{"formula": "monoclinic BaP3", "sg": "P2_1/c", "case": "Sr substitutional on Ba, site fraction 1/8", "xc": "HSE", "remark": "doubtful: it includes the strain energy of another functional's geometry", "substitution energy E_sub [eV]": 0.37}
{"formula": "rock-salt GaTe", "sg": "Fm-3m", "case": "Co substitutional on Ga, site fraction 1/16", "xc": "HSE", "substitution energy E_sub [eV]": 0.77}
{"formula": "trigonal GeS3Se5Sn3", "sg": "P3m1", "case": "In substitutional on Sn (site 2 of 3), site fraction 1/12", "xc": "LDA", "remark": "doubtful: it includes the strain energy of another functional's geometry", "substitution energy E_sub [eV]": 0.42}
{"formula": "monoclinic Cl2O5Sb4", "sg": "P2_1/c", "case": "S substitutional on Cl, site fraction 1/8", "xc": "SevenNet-0 (machine-learned potential)", "substitution energy E_sub [eV]": 1.79}
{"formula": "CaHfO3", "sg": "Cmcm", "case": "La substituting for Ca (4-fold site), 1 in 8", "xc": "HSE", "remark": "doubtful: it includes the strain energy of another functional's geometry", "substitution energy E_sub [eV]": 1.25}
{"formula": "IrSn", "sg": "P-3m1", "case": "Fe substituting for Sn, 1 in 18", "xc": "HSE", "remark": "doubtful: it includes the strain energy of another functional's geometry", "substitution energy E_sub [eV]": 1.76}
{"formula": "monoclinic Ge4S3Se5Sn4", "sg": "Pm", "case": "P substitutional on S (site 2 of 3), site fraction 1/6", "xc": "HSE", "remark": "doubtful: it includes the strain energy of another functional's geometry", "substitution energy E_sub [eV]": 1.54}
{"formula": "cubic AlN", "sg": "F-43m", "case": "Zr substitutional on Al, site fraction 1/27", "xc": "r²SCAN", "substitution energy E_sub [eV]": 2.58}
{"formula": "orthorhombic Si3Ta5", "sg": "Fmmm", "case": "Cd substitutional on Ta (4-fold site), site fraction 1/20", "xc": "GGA-PBEsol", "substitution energy E_sub [eV]": 3.08}
{"formula": "cubic AlPt2", "sg": "Fm-3m", "case": "Pd substitutional on Pt, site fraction 1/16", "xc": "MACE-MPA-0 (machine-learned potential)", "substitution energy E_sub [eV]": 0.15}
{"formula": "triclinic GeSn", "sg": "P-1", "case": "In substitutional on Sn (site 2 of 3), site fraction 1/12", "xc": "GGA-PBEsol", "substitution energy E_sub [eV]": 0.33}
{"formula": "Ti4O5", "sg": "I4/m", "case": "W substituting for Ti, 1 in 16", "xc": "GGA-PBEsol", "substitution energy E_sub [eV]": 4.56}
{"formula": "tetragonal Ga4LaY3", "sg": "P4/mmm", "case": "Al substitutional on Ga, site fraction 1/16", "xc": "r2SCAN+rVV10+SOC", "substitution energy E_sub [eV]": 0.49}
{"formula": "Cu2CoSnSe4", "sg": "I-42m", "case": "Ge substituting for Sn, 1 in 4", "xc": "GGA-PBEsol", "substitution energy E_sub [eV]": 0.28}
{"formula": "hexagonal MnPRh", "sg": "P-62m", "case": "Cl substitutional on P (next to 3 Mn and 6 Rh), site fraction 1/9", "xc": "PET-OMat-S (machine-learned potential)", "substitution energy E_sub [eV]": 3.43}
{"formula": "monoclinic O2Si", "sg": "C2/m", "case": "Al substitutional on Si (site 2 of 3), site fraction 1/12", "xc": "r²SCAN", "substitution energy E_sub [eV]": 2.79}
{"formula": "hexagonal BaIn6Pt4", "sg": "P-6m2", "case": "Al substitutional on In (12-fold site), site fraction 1/18", "xc": "GGA-PBEsol", "substitution energy E_sub [eV]": -0.25}
{"formula": "cubic CoV3", "sg": "Pm-3n", "case": "Zn substitutional on Co, site fraction 1/8", "xc": "PET-OMat-S (machine-learned potential)", "substitution energy E_sub [eV]": 0.84}
{"formula": "hexagonal In2SSe", "sg": "P6_3mc", "case": "Sn substitutional on In (site 1 of 4), site fraction 1/24", "xc": "rVV10", "remark": "doubtful", "substitution energy E_sub [eV]": 0.97}
{"formula": "tetragonal HfN2Zn", "sg": "I-42d", "case": "S substitutional on N, site fraction 1/16", "xc": "GGA-PBEsol", "substitution energy E_sub [eV]": 1.17}
{"formula": "trigonal Ag5In3", "sg": "P3m1", "case": "Ni substitutional on Ag (site 3 of 5), site fraction 1/20", "xc": "GGA-PBEsol", "substitution energy E_sub [eV]": 1.03}
{"formula": "tetragonal Te4Zr5", "sg": "I4/m", "case": "Lu substitutional on Zr (7-fold site), site fraction 1/15", "xc": "MS1", "remark": "doubtful: it includes the strain energy of another functional's geometry", "substitution energy E_sub [eV]": 0.07}
{"formula": "La6CoZn2", "sg": "P-62m", "case": "Cu substituting for Zn, 1 in 6", "xc": "WC", "remark": "doubtful: it includes the strain energy of another functional's geometry", "substitution energy E_sub [eV]": 0.49}
{"formula": "TaNbCAs", "sg": "P-6m2", "case": "Ga substituting for As (next to 6 Nb), 1 in 8", "xc": "GGA-PBEsol", "substitution energy E_sub [eV]": 0.64}